Crystal & Theory & Result \\
\hline
Ru (10-11) grain boundary with C segregated to interstitial sites 2 and 3 & DFT-r2SCAN & segregation energy per defect -0.444 eV; boundary energy -0.507 J/m²; excess volume 0.908 Å; specific resistance 0.8874 fΩ m² \\
S-doped Mo Σ5(310) GB (interstitial site 1 + loose-site substitution) & PET-MAD (a learned potential) & segregation energy per defect -1.94 eV; boundary energy -2.31 J/m²; excess volume 1.83 Å \\
Σ5(100) twist grain boundary in Ir with substitutional Cl at the expanded site & DFT-r2SCAN & segregation energy per defect -1.63 eV; boundary energy 0.729 J/m²; excess volume 0.751 Å; specific resistance 0.7301 fΩ m² \\
Σ7 twist (111) grain boundary in Cu, second form, with S in hole 3 and its tight atom taken out & PET-MAD (a learned potential) & segregation energy per defect -0.502 eV; boundary energy 0.732 J/m²; excess volume 0.681 Å \\